Simulation summary

COOH coadsorbed with EtCp on Ru(0001) (EtCp preadsorbed at 1.9 nm⁻²), lateral cell area: 1.59 nm²
functional: RPBE//rev-vdW-DF2
remark: the same calculation in rev-vdW-DF2 missed its lab check on clean surfaces; the clean surface's cell may differ in width
change in adsorption energy relative to the clean surface (positive = weaker binding): 0.29 eV